Calculated properties

[MACE-MPA-0 (machine-learned potential)] AgPtAu2 [P-6m2, No. 187]: formation energy = 0.01 eV/atom
[DFT-LDA] BeMnSbCl [Cm] (remark: doubtful: it includes the strain energy of another functional's geometry): formation energy = -0.05 eV/atom
[PET-MAD-S 1.6 (machine-learned potential)] Ge3Si3N8 [Pm, No. 6], +1.5% shear strain between [100] and [010]: energy relative to the unstrained cell = 0.631 meV/atom, shear stress = 1.216 GPa
[DFT (PBE)] Pb2SSe [R-3m, No. 166], -0.5% uniaxial strain along [1-100]: mean transverse strain = 0.154 %
[DFT (PBEsol)] NaSbF6 [Fm-3m, No. 225] (remark: without LO-TO splitting): highest zone-center phonon frequency = 628 cm-1
[DFT (PBEsol)] La2FeAlO6 [R-3, No. 148], +0.8% biaxial strain in the (0001) plane (remark: doubtful: the cell may not be fully relaxed): volume = 11.1 Å³/atom
[DFT (PBE)] Mn2CoNi [Pmmm, No. 47], +0.75% biaxial strain in the (100) plane: density of states within about 0.4 eV of the Fermi level = 1.261 states/eV per atom, largest spin moment on one atom = 2.620 μB, energy relative to the unstrained cell = -0.631 meV/atom, mean in-plane stress, positive in tension = 1.341 GPa
[DFT (PBEsol)] TiTaNb2Co4 [Amm2], +1.6% uniaxial strain along [001]: lattice constant a = 4.115 Å, lattice constant b = 6.505 Å, lattice constant c = 8.014 Å, density = 10.07 g/cm³, mean distance to the nearest neighbour = 2.515 Å, shortest distance from Ti to its first shell of neighbours = 2.484 Å